Task: estimate the transition-state theory on optB88-vdW//r2SCAN+rVV10 result for the reaction O-H* + Hf(OtBu)4 → O-Hf(OtBu)3* + tBuOH (Hf(OtBu)4 = tetrakis(tert-butoxo)hafnium) at a full inhibitor layer of acetic acid (bound by AcOH + OH* → C2H3O2* + H2O; 3.4 per nm²), less one molecule per cell, on amorphous SiO2 with 4.1 OH/nm² (1.45 nm² supercell, gas pressure 10 Pa) (remark: not checked against measurements; an unconfirmed saddle; one patch of a glass that a learned potential made; the slab has a lower form; with estimated vibrations).
Answer: activation energy of the reaction from the adsorbed state, from the local Arrhenius slope at 250 °C 0.20 eV, log10 of the first-order rate constant for reaction of the adsorbed species, in s⁻¹, at 250 °C 11.1, base-10 logarithm of the reverse rate coefficient in s⁻¹ at 250 °C 7.8 and log10 of the fraction of impinging molecules that react at 250 °C 0.0

Task: estimate the rev-vdW-DF2//r2SCAN+rVV10 result for an inhibitor layer of benzotriazole (bound by benzotriazole → C6H5N3*) on clean (110) facet of Mo (1.54 nm² supercell) (remark: r2SCAN+rVV10 missed its lab check on layers' densities and losses; sensitive to the site).
Answer: reaction energy per added molecule from 0 to 0.7 per nm² -5.77 eV, reaction energy per added molecule from 0.7 to 1.3 per nm² -5.57 eV, reaction energy per added molecule from 1.3 to 2 per nm² -5.38 eV and reaction energy per added molecule from 2 to 2.6 per nm² -2.39 eV

Task: estimate the PBEsol ΔSCF on r2SCAN+rVV10 geometries result for a B atom (in BCl2; bonded to 2 Cl, and to O of the surface) of reacted BCl3 (split into BCl2 (on O and Zn) and Cl (on Ga)) on bare amorphous InGaZnO4 (coverage 0.86 per nm²) (remark: not checked against measurements; one small patch, and a learned potential made the glass; other products may be lower).
Answer: ΔBE(B 1s) vs. gas-phase BCl3 (reference B bonded to 3 Cl) -1.17 eV

Task: estimate the ωB97M-V//ωB97X-D3(BJ) result for the gas-phase ion-pair formation e⁻ + SiF(NH2)3 → Si(NH2)3⁺ + F⁻ + e⁻ (remark: not checked against measurements).
Answer: minimum energy thermochemically required for the reaction at 0 K 8.98 eV